Simulation summary

Compound & System & Method & Remark & Initial-state chemical shift of the phosphorus 2p binding energy for one atom 4.7 Å from the centre of the defect, referenced to the perfect lattice [eV] & Initial-state chemical shift of the indium 3d binding energy for one atom 4.8 Å from the centre of the defect, referenced to the perfect lattice [eV] & Initial-state chemical shift of the phosphorus 2p binding energy for one atom 5.0 Å from the centre of the defect, referenced to the perfect lattice [eV] & Initial-state chemical shift of the phosphorus 2p binding energy for one atom 5.4 Å from the centre of the defect, referenced to the perfect lattice [eV] \\
\hline
ZB InP & P on the In site neighboring P on the In site, q = 0 & r2SCAN & such values missed their lab check, which had only other elements; one k-point can split like atoms by about 0.3 eV & -0.11 & -0.12 & 0.59 & -0.10 \\